Simulation summary

Calculations on Si on C's site next to interstitial N in 4H-SiC (space group P63mc) (4H polytype, charge +1, C1 symmetry, local vibrational mode: the 2nd highest of 5, in a phonon gap) with HSE06 at r2SCAN's lattice (remark: its lab check passed, but had no case like this) yield a ν_harm of 714 cm^-1. Calculations on the band of the symmetric C-H stretch of CH3 bonded to Ga (2 modes per cell) at the reacting site after the step O-SiMe3* + GaMe3 → O-GaMe2* + SiMe4 (earlier: SiMe3(NMe2) binds at O-H and loses NMe2 as HNMe2) on Q³ α-cristobalite SiO2(101) surface (4.9 SiOH nm⁻²) (slab model with a cell area of 1.6 nm²) with r2SCAN+rVV10 (remark: such values missed their lab check in r2SCAN+rVV10; the product may have lower forms) yield an intensity-weighted mean harmonic frequency of 3024 cm^-1, an anharmonic frequency (Morse estimate) of 2897 cm^-1 and a harmonic wavenumber ν̃ of the deuterated analogue (D instead of H) of 2170 cm^-1. Calculations on the band of the skeletal bend at CH bonded to two C and two Mo (one mode per cell) at the reacting site after the step Pt(MeCp)Me3 → Pt(MeCp)Me2* + Me* on bare Mo(110) surface (slab model with a cell area of 1.1 nm²) with PBEsol (remark: such values missed their lab check in r2SCAN+rVV10; other bonds also changed, which the equation doesn't show; the product may have lower forms) yield a ν̃_harm of 621 cm^-1. Calculations on an O–Si defect pair (OP–SiIn) in InP (indium phosphide) (charge +2, Cs symmetry, further mode above the host's phonon bands: the highest of 2 calculated, largest on a P with 4 In as neighbours) with r2SCAN (remark: the defect has a further local mode, which wasn't calculated) yield a ν_harm of 354 cm^-1.